Simulation summary

Task: estimate the r2SCAN meta-GGA result for Si₂₀.₁Zr₁₁.₆Ba₂.₄O₆₅.₉ glass (remark: a learned potential made the glass).
Answer: static relative permittivity 8.73

Q: What does r2SCAN+rVV10 give for silicon-carbon-oxygen-hydrogen glass (27 at.% Si, 35 at.% C, 10 at.% O and 28 at.% H, 2.338 g/cm3) (remark: a learned potential made the glass)?
A: The Young's modulus (Y) is 158 GPa, the mean bond length is 1.812 Å, the formation energy is -0.378 eV atom⁻¹ and the hydrostatic pressure is 0.32 GPa.

Task: estimate the r2SCAN with HSE06's shift result for amorphous Si38Ge34Al28 oxide (remark: a learned potential made the glass).
Answer: theoretical Tauc gap 5.20 eV and real part of the refractive index at 633 nm 1.536

Task: estimate the r2SCAN+rVV10 result for Si₂₄.₃P₆.₂Li₃.₈O₆₅.₈ glass (remark: a learned potential made the glass).
Answer: density (d) 2.248 g/cm³, Young's modulus (Y) 58.8 GPa, mean coordination of the cations 3.96, mean bond length 1.638 Å and formation energy -2.80 eV atom⁻¹

Q: What does r2SCAN with HSE06's shift give for amorphous Hf50Ti39Mg11 oxide (remark: a learned potential made the glass)?
A: The theoretical Tauc gap is 4.26 eV and the real part of the refractive index at 633 nm is 2.166.

Q: What does r2SCAN meta-GGA give for Hf₂₃.₃Al₈.₅Sc₃.₅O₆₄.₇ glass (remark: a learned potential made the glass)?
A: The static relative permittivity is 17.4.

Task: estimate the r2SCAN+rVV10 result for arsenic-tellurium-selenium glass (24 at.% As, 55 at.% Te and 21 at.% Se) (remark: a learned potential made the glass).
Answer: density (d) 5.234 g/cm³, Young's modulus (Y) 17.4 GPa, mean coordination 2.34, mean bond length 2.640 Å and formation energy 0.0759 eV atom⁻¹

Q: What does r2SCAN+rVV10 give for amorphous Al31Sn30In24Ga15 oxide (remark: a learned potential made the glass)?
A: The density (d) is 5.579 g/cm³, the Young's modulus (Y) is 123 GPa, the mean coordination of the cations is 5.21, the mean bond length is 1.992 Å and the formation energy is -2.22 eV atom⁻¹.